DFT (PBEsol) run on Mo3WTa2N4(1 1 0) surface (space group P4mm), slab thickness = 6.4 Å finished: work function = 3.75 eV
DFT (r2SCAN) run on WSi, (101)-oriented slab, ca. 11 Å thick finished: work function = 4.80 eV
DFT (r2SCAN) run on W7Co6 (space group R-3m), (10-11) surface, 12.2 Å film finished: work function = 4.62 eV
DFT (PBEsol) run on Rh3Ir(1 1 1) surface (space group Pm-3m), slab thickness = 4.4 Å finished: work function = 5.40 eV